{"compound": "Ti2AlC MAX phase", "method": "PET-OMAD-S (machine-learned potential)", "E_f [eV atom⁻¹]": -0.76}
{"compound": "CaGaSiH", "space_group": "P3m1", "method": "DFT-PBEsol", "E_f [eV atom⁻¹]": -0.43}
{"compound": "hexagonal WMo3N4", "space_group": "P-6m2", "method": "DFT-PBE", "remark": "doubtful: it includes the strain energy of another functional's geometry", "E_f [eV atom⁻¹]": -0.37}
{"compound": "tetragonal TaRuN", "space_group": "P4/nmm", "method": "DFT-PBEsol", "E_f [eV atom⁻¹]": -0.68}
{"compound": "trigonal TiHfCN", "space_group": "P3m1", "method": "MACE-MPA-0 (machine-learned potential)", "E_f [eV atom⁻¹]": -1.26}
{"compound": "hexagonal PdSe (palladium monoselenide)", "space_group": "P63/mmc", "method": "PET-OMat-S (machine-learned potential)", "E_f [eV atom⁻¹]": -0.26}
{"compound": "trigonal GaAlNAs", "space_group": "P3m1", "method": "DFT-PBEsol", "E_f [eV atom⁻¹]": -0.25}
{"compound": "tetragonal RbSe2", "space_group": "I4/mmm", "method": "MACE-MPA-0 (machine-learned potential)", "E_f [eV atom⁻¹]": -0.51}
{"compound": "trigonal TaV2CN2", "space_group": "P3m1", "method": "PET-MAD-S 1.6 (machine-learned potential)", "E_f [eV atom⁻¹]": -1.01}
{"compound": "AgAuSn", "space_group": "I4/mmm", "method": "DFT-PBE", "E_f [eV atom⁻¹]": -0.11}
{"compound": "cubic Al4As3P", "space_group": "P-43m", "method": "WC", "remark": "doubtful: it includes the strain energy of another functional's geometry", "E_f [eV atom⁻¹]": -0.50}
{"compound": "trigonal GaAlBP3", "space_group": "P3m1", "method": "PET-OMat-S (machine-learned potential)", "E_f [eV atom⁻¹]": -0.25}
{"compound": "trigonal Y3TlZn2", "space_group": "P-3m1", "method": "DFT (LDA)", "E_f [eV atom⁻¹]": -0.40}
{"compound": "tetragonal SnSiO4", "space_group": "I-4", "method": "DFT-PBEsol", "E_f [eV atom⁻¹]": -2.10}
{"compound": "tetragonal TaNbC2", "space_group": "P-4m2", "method": "DFT-PBEsol", "E_f [eV atom⁻¹]": -0.02}
{"compound": "hexagonal SrAlSi", "space_group": "P-6m2", "method": "optB88-vdW", "E_f [eV atom⁻¹]": -0.54}
{"compound": "trigonal HgS (mercury(II) sulfide)", "space_group": "P3121", "experimental value": "formation enthalpy -13.9 kcal/mol (cinnabar (red))", "method": "PET-OMAD-S (machine-learned potential)", "E_f [eV atom⁻¹]": -0.08}
{"compound": "tetragonal TiTaW2", "space_group": "P4mm", "method": "SevenNet-0 (machine-learned potential)", "E_f [eV atom⁻¹]": -0.19}
{"compound": "tetragonal Pt2GeSi", "space_group": "P4/mmm", "method": "DFT (LDA)", "remark": "doubtful: it includes the strain energy of another functional's geometry", "E_f [eV atom⁻¹]": -0.27}
{"compound": "LuIn3", "space_group": "Pm-3m", "method": "DFT (LDA)", "E_f [eV atom⁻¹]": -0.42}
{"compound": "A15 Mo3Al", "method": "DFT-PBE", "remark": "doubtful: it includes the strain energy of another functional's geometry", "E_f [eV atom⁻¹]": -0.21}
{"compound": "tetragonal CdHgSe2", "space_group": "P-4m2", "method": "DFT-PBE", "E_f [eV atom⁻¹]": -0.44}
{"compound": "trigonal AlBPSb", "space_group": "P3m1", "method": "PET-MAD-S 1.6 (machine-learned potential)", "E_f [eV atom⁻¹]": -0.15}
{"compound": "hexagonal Mo2CSi", "space_group": "P-6m2", "method": "DFT-r2SCAN", "E_f [eV atom⁻¹]": -0.10}
{"compound": "hexagonal RuAu", "space_group": "P-6m2", "method": "DFT (LDA)", "E_f [eV atom⁻¹]": 0.52}
{"compound": "rhombohedral MgGeO2", "space_group": "R-3m", "method": "SevenNet-l3i5 (machine-learned potential)", "E_f [eV atom⁻¹]": -1.59}
{"compound": "fluorite-type tin(IV) oxide", "space_group": "Fm-3m", "experimental value": "SnO2 (tetragonal, P42/mnm): formation enthalpy -581 kJ/mol (293 K)", "method": "MS2", "remark": "doubtful: it includes the strain energy of another functional's geometry", "E_f [eV atom⁻¹]": -1.54}
{"compound": "tetragonal InGaN2", "space_group": "P-4m2", "method": "DFT-PBE", "E_f [eV atom⁻¹]": -0.10}
{"compound": "akimotoite (magnesium metasilicate)", "space_group": "R-3", "experimental value": "formation enthalpy -1509 kJ/mol (akimotoite, 298 K)", "method": "DFT-PBEsol", "E_f [eV atom⁻¹]": -2.87}
{"compound": "rhombohedral NaAsCO", "space_group": "R3m", "method": "DFT-PBE", "remark": "doubtful: it relaxed to a cell whose proportions differ from the given one's by over 8%", "E_f [eV atom⁻¹]": -0.41}
{"compound": "hexagonal KSnSb", "space_group": "P63mc", "method": "rSCAN", "remark": "doubtful: it includes the strain energy of another functional's geometry", "E_f [eV atom⁻¹]": -0.41}
{"compound": "Ta3Ru2W", "space_group": "P4/mmm", "method": "MACE-MPA-0 (machine-learned potential)", "E_f [eV atom⁻¹]": -0.30}